First-principles data

[PBEsol on r2SCAN+rVV10 geometries] isolated slab with 3 metal-atom layers built from bulk P42/nmc HfO2 in the (101) orientation, indexed on a 3.6 × 3.6 × 5.2 Å cell, with 4 H2O taken up on each face per 45 Å² cell (remark: not checked against measurements; it may have no barrier to the lower form; only metastable): ΔE vs. bulk m-phase (P21/c) and free H2O at 0 K = -27.7 meV per cation
[r2SCAN on r2SCAN+rVV10 geometries] freestanding (-101)-oriented monoclinic Hf0.5Zr0.5O2 (P21/c) thin film with a thickness of 8 cation layers, Hf and Zr in alternate planes, with 3 H2O taken up on each face per 35 Å² cell (remark: not checked against measurements): ΔE vs. bulk m-phase (P21/c) and free H2O at 0 K = -86.4 meV per cation
[r2SCAN on r2SCAN+rVV10 geometries] unsupported 6-cation-layer (100) slab cleaved from ferroelectric o-ZrO2 (Pca21), polar axis c, with 1 H2O taken up on each face per 26 Å² cell (remark: not checked against measurements): ΔE vs. bulk m-phase (P21/c) and free H2O at 0 K = 151.2 meV per cation, ΔE_bulk of the parent phase relative to the m-phase (P21/c) = 50.0 meV per cation